Task: estimate the r2SCAN meta-GGA result for NbTaC₂(112̄0) surface (#187) (6.1-Å-thick slab).
Answer: near-Fermi-level density of states (DOS, window half-width ≈ 0.2 eV) 0.398 states/eV per atom

Q: What does GGA-PBE give for full-Heusler FeCo₂Si(110) surface (6.0-Å-thick slab)?
A: The near-Fermi-level density of states (DOS, window half-width ≈ 0.2 eV) is 0.769 states/eV per atom, the spin polarisation of the electronic states near the Fermi level is -24.51 % and the maximum spin magnetic moment on a single atom is 2.910 μ_B.

Task: estimate the DFT-LDA result for NiNbSi (#131).
Answer: near-Fermi-level density of states (DOS, window half-width ≈ 0.2 eV) 1.043 states/eV per atom

Task: estimate the DFT-LDA result for Zr₂HfN₃(101̄0) surface (#164) (8.3-Å-thick slab).
Answer: near-Fermi-level density of states (DOS, window half-width ≈ 0.2 eV) 0.484 states/eV per atom

Q: What does DFT-LDA give for Pb2Sn2S3Se3 (C2/m)?
A: The near-Fermi-level density of states (DOS, window half-width ≈ 0.2 eV) is 0.461 states/eV per atom.

Task: estimate the rVV10 result for FeB-type hafnium monosilicide.
Answer: near-Fermi-level density of states (DOS, window half-width ≈ 0.2 eV) 0.230 states/eV per atom

Q: What does GGA-PBEsol give for bismuth-I(0001) surface (15.5-Å-thick slab)?
A: The near-Fermi-level density of states (DOS, window half-width ≈ 0.2 eV) is 0.137 states/eV per atom.

Task: estimate the GGA-PBE result for Hf2Pd (I4/mmm).
Answer: near-Fermi-level density of states (DOS, window half-width ≈ 0.2 eV) 0.596 states/eV per atom and mean magnitude of the group velocity on the Fermi surface 4.819 10⁵ m/s

Task: estimate the PW91 result for Ni₂LaGe₂(100) surface (#139) (6.2-Å-thick slab) (remark: doubtful).
Answer: near-Fermi-level density of states (DOS, window half-width ≈ 0.2 eV) 0.711 states/eV per atom

Q: What does GGA-PBEsol give for hafnium nitride(101̄0) surface (#194) (8.2-Å-thick slab)?
A: The near-Fermi-level density of states (DOS, window half-width ≈ 0.2 eV) is 0.333 states/eV per atom.

Task: estimate the GGA-PBE result for AgCo(112̄0) surface (#166) (5.4-Å-thick slab).
Answer: near-Fermi-level density of states (DOS, window half-width ≈ 0.2 eV) 1.250 states/eV per atom, spin polarisation of the electronic states near the Fermi level -72.03 % and maximum spin magnetic moment on a single atom 1.891 μ_B

Q: What does PW91 give for MoWO₄(100) surface (#65) (3.5-Å-thick slab)?
A: The near-Fermi-level density of states (DOS, window half-width ≈ 0.2 eV) is 0.838 states/eV per atom.